Calculated properties

film of 4H-CdBr₂ (0001) [4H polytype] on trigonal Pr₂O₃ (0001) by r2SCAN+rVV10 -> work of separation W_sep 0.348 J m⁻², shortest nearest-neighbor distance across the interface 3.44 Å, interface dipole -0.288 eV
film of rosiaite-type PbSb₂O₆ (112̄0) on rhombohedral MgB₉N (0001), coincidence cell 2 by r2SCAN+rVV10 -> work of separation W_sep 3.54 J m⁻², shortest nearest-neighbor distance across the interface 1.46 Å, interface dipole -0.405 eV
film of cubic NaBr (100) on tetragonal AgIn₅Se₈ (001) by r2SCAN+rVV10 -> work of separation W_sep 0.344 J m⁻², shortest nearest-neighbor distance across the interface 2.97 Å, interface dipole -0.139 eV
film of rhombohedral ZnTiO₃ (101̄4) on monoclinic MgWO₄ (110) by r2SCAN+rVV10 -> work of separation W_sep 1.43 J m⁻², shortest nearest-neighbor distance across the interface 2.09 Å, interface dipole 0.803 eV
film of B2 HoRh (110) on cubic Rb₂O (110), coincidence cell 2 by r2SCAN+rVV10 (remark: this method failed a lab check: work of separation) -> work of separation W_sep 1.59 J m⁻²
film of cubic InP (110) on monoclinic BiScO₃ (010) by r2SCAN+rVV10 -> work of separation W_sep 0.839 J m⁻², shortest nearest-neighbor distance across the interface 2.10 Å, interface dipole 0.598 eV
film of α-W (110) on tetragonal TiH₂ (101), coincidence cell 2 by r2SCAN+rVV10 -> work of separation W_sep 3.74 J m⁻², shortest nearest-neighbor distance across the interface 1.88 Å, work function of W minus that of TiH₂ 0.821 eV
P-31m PbSb2O6(10-11) on Cmcm Ta3N5(001) by r2SCAN+rVV10 -> work of separation W_sep 2.09 J m⁻², shortest nearest-neighbor distance across the interface 2.01 Å, interface dipole 0.668 eV
film of orthorhombic SrNbO₃ (010) on monoclinic Ni₃Sn₄ (001) by r2SCAN+rVV10 -> work of separation W_sep 1.72 J m⁻², shortest nearest-neighbor distance across the interface 1.95 Å, work function of SrNbO₃ minus that of Ni₃Sn₄ -2.35 eV
Fm-3m LiF(100) on R3m InSe(0001) by r2SCAN+rVV10 -> work of separation W_sep 0.204 J m⁻², shortest nearest-neighbor distance across the interface 3.10 Å, interface dipole 0.187 eV
I4/mmm In(101) on P-3m1 HfSe2(0001) by r2SCAN+rVV10 (remark: this method failed a lab check: work of separation) -> work of separation W_sep 0.447 J m⁻²
film of cubic NaCl (100) on rhombohedral Ba₃As₂O₈ (011̄2) by r2SCAN+rVV10 -> work of separation W_sep 0.485 J m⁻², shortest nearest-neighbor distance across the interface 2.28 Å, interface dipole 0.714 eV